- InGaZnO4 (amorphous, low density, 4.75 g/cm³), H atom (neighbours In at 1.86 Å (which has 4 O), In at 2.02 Å (5 O); nearest O at 2.77 and 2.82 Å) at an O vacancy holding one H (charge 0; as H on metal; the missing O was bonded to 2 In and 1 Ga; nearest metals Ga at 1.8 Å, In at 2.2 Å, In at 2.4 Å, Ga at 3.3 Å and Zn at 3.3 Å): LAK on r2SCAN geometries (remark: a learned potential made the glass; it may ionize in a larger cell; this form is never the stable one in HSE06) net s spin on the atom (in its PAW sphere) 0.013 electrons